formula, symmetry, case, theory, surface energy [J/m2]
MgFeRh2, Fm-3m, (210) surface, r²SCAN, 2.15